Simulation summary

Q: What does DFT (r2SCAN) give for the P21/c monoclinic phase of Hf₀.₇₅Zr₀.₂₅O₂ with Ba dopants at 3.12% of cation sites and charge-neutralizing O vacancies at 1.56% of sites (stress-free, one quasi-random Hf23Zr8BaO63 cell) (remark: not checked against measurements)?
A: The energy relative to the polar Pca21 phase is -41.4 meV per formula unit.

Q: What does rev-vdW-DF2//r2SCAN+rVV10 give for the reaction N-H* + AlHMe2 → N-AlMe2* + H2 (first ligand exchange) on β-phase Si₃N₄(0001) at coverages of 6.0 NH₂ nm⁻² and 6.0 NH nm⁻² (1.50 nm² cell) (remark: not checked against measurements)?
A: The adsorption energy before reaction (negative if bound) is -1.49 eV, the reaction energy (from the separated reactants to the separated products) is -1.10 eV, the reaction energy (from the separated reactants to the separated products, at the best site found) is -1.41 eV, the reaction energy (from the separated reactants to the adsorbed products, before desorption) is -1.15 eV and the desorption energy of the gaseous product is 0.06 eV.

Q: What does LAK on r2SCAN geometries give for crystalline InP (F-43m) containing 6.25 Sn_P impurities per hundred P sites (1.2×10²¹ cm⁻³) (periodic array of neutral dopants, at the undoped r2SCAN+rVV10 lattice, no spin-orbit coupling) (remark: not checked against measurements; its carriers are neither clearly free nor bound; the valence band edge is ill-defined)?
A: The shift on doping of the lowest level into which the valence band edge splits is -0.449 eV, the spectral weight of the lowest level into which the valence band edge splits is 34 %, the shift on doping of the second-lowest level into which the valence band edge splits is 0.487 eV and the spectral weight of the second-lowest level into which the valence band edge splits is 63 %.

Task: estimate the B2GP-PLYP-D3(BJ)//ωB97X-D3(BJ) result for the gas-phase dissociative ionization e⁻ + NiMe2(tmeda) → NiMe(tmeda)⁺ + CH3 + 2 e⁻ (tmeda: tetramethylethylenediamine) (remark: not checked against measurements).
Answer: thermochemical threshold energy at 0 K 7.61 eV

Q: What does DD-PBE0 on HSE06 geometries give for Mg on Hf's site next to Sc on Hf's site in monoclinic HfO2 (P21/c) (charge 0, spin 1/2, about C1 symmetry, nucleus: Sc with 7 O at 2.10 to 2.28 Å, part of the defect, 2.28 Å from the atom with the most spin) (remark: not checked against measurements)?
A: The quadrupole coupling eQVzz/h of ⁴⁵Sc is -17.9 MHz.

Task: estimate the PBEsol ΔSCF on r2SCAN+rVV10 geometries result for an O atom (in C10H14IrO4; bonded to C and Ir; O-C 1.28 Å, O-Ir 1.99 Å; one of 2 alike) of the adsorbed product of the step O-H* + Ir(acac)3 → O-Ir(acac)2* + Hacac on hydroxylated alpha-phase Al₂O₃ (0001) with 15.3 × 10¹⁴ bridging OH groups per cm² (coverage 0.73 per nm²) (remark: its lab check passed, but had no case like this; the product may have lower forms).
Answer: core-level O 1s binding-energy shift (relative to the substrate's own line) 1.91 eV

Q: What does TASK give for V_Si near the polar-face nitrided SiO₂–4H-SiC interface (3.2 Å into the 4H-SiC from interface 1, the Si face, (0001), of 4H-SiC against nitrided SiO2, at a site bonded to 4 C) (remark: one site in one model; shallow levels aren't counted; the defect moves or rebonds away from this site; its rebonding leaves an atom further out short of a bond)?
A: The stable charge with the Fermi level at the VBM of 4H-SiC is 2 e and the stable charge with the Fermi level at the CBM of 4H-SiC is -4 e.

Q: What does r2SCAN+rVV10 give for ZrCl₄ on the AlN(0001) surface with 3/4 ML OH and 1/4 ML H₂O on the top Al atoms (coverage 1.00 per nm², intact) (remark: partly dissociated, with a bond stretched by over 18%; the slab has an unscreened polarization field; the surface is metastable, as it has a lower form; a bond of the surface opens)?
A: The shortest bond from adsorbate Zr to surface O is 2.15 Å, the shortest hydrogen bond (O-H···Cl, from the surface's H to the acceptor) is 1.91 Å and the largest change in Zr-Cl bond length on adsorption is 0.421 Å.

Task: estimate the rev-vdW-DF2 result for the reaction SiH3Cl* → SiH2Cl* + H* on Si-terminated PtSi(011) (axes b < a < c) precovered with 5.1 F per nm² (1.58 nm² cell) (remark: this method missed its lab check on clean surfaces' barriers; any barrier to entering the layer is left out; the top lies below the separated reactants or products).
Answer: energy of the transition state relative to the gas-phase reactant 0.10 eV

Q: What does HSE06-D3(BJ) on r2SCAN+rVV10 geometries give for a single S atom on a freestanding 1H-WSe₂ monolayer with one Se vacancy in the top surface (where it lands from above)?
A: The calculated gap between the filled and empty levels at Γ (in a periodic sheet of 80 atoms) is 2.02 eV.

Q: What does harmonic transition-state theory on r2SCAN+rVV10//rev-vdW-DF2 give for CCN* → CN* + C* on Ni/Si-terminated NiSi(111) (remark: the same calculation in rev-vdW-DF2 missed its lab check on barriers; the surface itself rearranges)?
A: The log10 of the backward rate constant in s⁻¹ (300 °C, per site at unit coverages) is -1.8.

Task: estimate the r2SCAN+rVV10 on rescaled r2SCAN geometries result for one S atom captured by the Rh monovacancy in RhAl (Pm3̄m, No. 221) (S next to 8 Al and 5 Rh, including the vacancy's formation, S taken from S2 gas, removed Rh referred to the pure element) (remark: not checked against measurements).
Answer: solution energy (without zero-point energy) 3.30 eV and solution energy (with zero-point energy from r2SCAN) 3.31 eV